Computed values

When the (112) surface of BaCu2Si2 (I4/mmm) is calculated with DFT (r2SCAN), the surface energy is 0.69 J/m2.